Simulation summary

HSE06 predicts that a neutral Al antisite on the Ag site (AlAg) (site 3 of 3) in Sr2Ag4In3Al [P-4m2] (30 atoms per supercell, pure elements as reference) (remark: doubtful: it includes the strain energy of another functional's geometry) has a ΔEf of -0.06 eV.

HISS gives the (100) surface of RhPdAs [P4/nmm] (film thickness 7.7 Å) (remark: doubtful: it includes the strain energy of another functional's geometry) a specific surface energy of 1.45 J/m².

SevenNet-l3i5 (machine-learned potential) predicts that a neutral vacancy on the Sn sublattice (VSn) (site 2 of 3) in Sn3Si7 [Imm2] (30-atom supercell, Sn-rich conditions) has a ΔEf of 0.87 eV.

r²SCAN predicts that a Pb atom occupying a Pd lattice site (PbPd) in TaPd [P4/nmm] (site fraction 1/16) has a cell parameter a of 3.309 Å, a lattice constant c of 6.090 Å, a mean distance between the dopant and its 14 nearest neighbours of 3.022 Å and a per-atom volume change ΔV/V0 of 1.708 %.

HSE06 gives a 2D slab of Hf3Zr2S8Te2 an ionization energy of 5.51 eV.

PBEsol gives Ca4RhAu3 [R-3m] a min. optical phonon freq. at Γ (imag. as negative) of 44.39 1/cm.

r2SCAN+SOC gives Ag6InSn [P-6m2] a DOS near EF (about ±0.4 eV) of 0.278 states/eV per atom.

PBEsol predicts that the (11-20) surface of Ru2CoAl3 [P-3m1] (10.4 Å film) has a vacuum work function of 4.80 eV.

EAM (force field) gives Co9Ag7 [P3m1] a second-order elastic constant C44 of 42.33 GPa and a Hill-averaged Poisson ratio of 0.350.

PBEsol predicts that a Rh atom occupying a Sc lattice site (RhSc) (8-fold site) in Sc5Si3 [P6_3/mcm] (site fraction 1/20) has a DOS near EF (about ±0.4 eV) of 0.702 states/eV per atom.

PBEsol predicts that a Sr atom occupying a Ta lattice site (SrTa) (site 1 of 2) in BiTaO4 (bismuth tantalate) [P-1] (site fraction 1/4) has an energy of substitution of 5.97 eV.

PBEsol gives Mn2Pt6Ni [Fmmm] (remark: not the ground state) a DOS near EF (about ±0.2 eV) of 0.931 states/eV per atom, a degree of spin polarisation around EF of 41.68 % and a largest local magnetic moment (spin contribution) of 3.364 μ_B.

r²SCAN predicts that Ta3Co4Ge2Si2 [Immm] has a DOS near EF (about ±0.4 eV) of 0.472 states/eV per atom.

TASK gives the (110) surface of KAgC2 [P4/mmm] (6.0 Å film) a calculated bandgap energy of 3.98 eV.

HSEsol predicts that RuAl3 [P4_2/mnm] has a calculated lowest direct bandgap of 1.238 eV.

r²SCAN predicts that a neutral La vacancy (3-fold site) in La5Si2Te [Fmmm] (32-atom cell, from the pure elements) (remark: doubtful: this method may have relaxed the cell to another structure than the given one) has a ΔEf of 1.45 eV.